Simulation summary

K2LiSb (Cmcm), neutral Li_{Sb} center, 32-atom cell / r²SCAN / average outward relaxation of the first-neighbor shell around the defect 0.139 Å / maximum host-atom displacement 0.236 Å